{"compound": "NiAgCu6", "space_group": "P2/m", "method": "DFT (LDA)", "remark": "doubtful: it includes the strain energy of another functional's geometry", "formation energy per atom [eV per atom]": 0.07}